Simulation summary

We ran PBEsol on the (10-10) face of merenskyite (PdTe2) (17.5 Å thin film) and found that its surface formation energy is 0.59 J m⁻².
When the orthorhombic tantalum oxide Ta2O5 (010) surface (Cmmm) (19.7 Å thin film) is calculated with MACE-MPA-0 (machine-learned potential), the surface formation energy is 0.69 J m⁻².